[DFT (r2SCAN)] La2Pt3CuSn4 [P-4m2]: interband part of Im ε(ω) at a photon energy of 0.5 eV = 44, interband part of Im ε(ω) at a photon energy of 0.75 eV = 29, interband part of Im ε(ω) at a photon energy of 1 eV = 21, interband part of Im ε(ω) at a photon energy of 1.25 eV = 19, interband part of Im ε(ω) at a photon energy of 1.5 eV = 15, interband part of Im ε(ω) at a photon energy of 2 eV = 16
[r2SCAN+U] Cl7Rb3U [#8]: DOS-weighted average of E − E_VBM over occupied Cl 3p states = -1.99 eV
[DFT (r2SCAN)] Sn2TiV5 [#115]: net spin moment = 0.1 μ_B/atom
[DFT (r2SCAN)] Ir7Zn [#225]: unscreened Drude plasma frequency ħω_p = 7.67 eV, plasmonic figure of merit −ε′/ε″ at 633 nm = 0.75, solar energy absorption of an opaque layer = 21 %, visible light transmittance of a 10 nm film = 12 %, mean imaginary part of the interband dielectric function from 800 to 2500 nm = 74
[r2SCAN+U+rVV10] C20H28CoNa2O26 [#2]: stiffness coefficient c11 = 20.4 GPa, stiffness coefficient c12 = 14.1 GPa, stiffness coefficient c13 = 10.5 GPa, stiffness coefficient c22 = 43.5 GPa, stiffness coefficient c23 = 23.5 GPa, stiffness coefficient c33 = 101 GPa
[r2SCAN shifted to the HSE06 gap] Cs3PaU2O9 [P-3m1]: direct absorption onset at α = 1 μm⁻¹ = 5.54 eV, theoretical excess of the optical onset over the energy gap = 1.72 eV, direct absorption onset at α = 10 μm⁻¹ = 5.61 eV, α at 589 nm (direct transitions only) = 0.00 per μm, ideal solar cell efficiency for a 0.5 μm thick absorber with direct absorption only = 0.0 %
[DFT (r2SCAN)] AlAuGa [#129]: ratio of absorption cross-section to particle volume for a small sphere suspended in water at wavelengths of 400 to 700 nm = 17 μm²/μm³, ratio of absorption cross-section to particle volume for a small sphere suspended in water at wavelengths of 700 to 1350 nm = 3.7 μm²/μm³
[DFT (r2SCAN)] N9Si3Y5 [#64]: effective electron mass in the b direction = 0.97 m_0, effective electron mass in the c direction = 1.5 m_0, a-axis electron effective mass = 4.3 m_0
[r2SCAN+rVV10] Rb2HgZn2Se4 [C2/m]: n(Rb 4p) per atom summed over filled states = 6.0, DOS-weighted average of E − E_VBM over occupied Rb 4p states = -11.33 eV, n(Hg 5d) per atom summed over filled states = 10, DOS-weighted average of E − E_VBM over occupied Hg 5d states = -6.74 eV, n(Zn 3d) per atom summed over filled states = 10, DOS-weighted average of E − E_VBM over occupied Zn 3d states = -6.86 eV
[hybrid DFT (HSE06)] Ba7CuF34Fe6 [#12]: maximum absolute local magnetic moment on Fe (atomic-sphere integration) = 4.10 μ_B, maximum absolute local magnetic moment on Cu (atomic-sphere integration) = 0.81 μ_B, maximum absolute local magnetic moment on F (atomic-sphere integration) = 0.10 μ_B
[r2SCAN+U+rVV10] Mn5O12Ti [#12]: hole mass along the b-axis = 3.6 m_0, hole mass along the a-axis = 3.6 m_0, mh* (⊥ ab plane) = 6.5 m_0
[hybrid DFT (HSE06)] C24H32CuN4O6 [#2]: theoretical band gap Eg = 3.9 eV
[DFT (r2SCAN)] AlRuSc [#107]: reflectance (λ = 450 nm) = 44 %, reflectance (λ = 550 nm) = 49 %, reflectance (λ = 633 nm) = 48 %, reflectance (λ = 650 nm) = 48 %
[hybrid DFT (HSE06)] CeNiO8P2 [#164]: maximum absolute local magnetic moment on Ni (atomic-sphere integration) = 1.76 μ_B
[hybrid DFT (HSE06)] Ag2CeCl9K3 [#164]: theoretical band gap Eg = 1.1 eV
[DFT (r2SCAN)] In2Pt2RhSnY3 [#38]: n(Sn 5p) per atom summed over filled states = 2.8, Sn 5p-band center vs. EF (occupied states) = -2.97 eV